Computed values

With PET-OMAD-S (machine-learned potential), we obtain for BaGa3Au2 (P-3m1) (remark: doubtful: the cell and its end members may not have kept one structure) a mixing enthalpy with respect to P6/mmm BaGa$_5$ and P6/mmm BaAu$_5$ of -165.6 meV atom⁻¹.

Calculations on hexagonal BaGaAu$_4$ (P6/mmm) with PET-OMAD-S (machine-learned potential) (remark: doubtful: the cell and its end members may not have kept one structure) yield a mixing enthalpy with respect to P6/mmm BaGa$_5$ and P6/mmm BaAu$_5$ of -44.88 meV atom⁻¹.